Calculated properties

Formula	Symmetry	Functional	Energy difference between the n-type and p-type doping limits [eV]
Ba2H3Br	P-3m1	derived from HSE06, and from the study of doping limits (r2SCAN, against HSE06's band edges)	1.39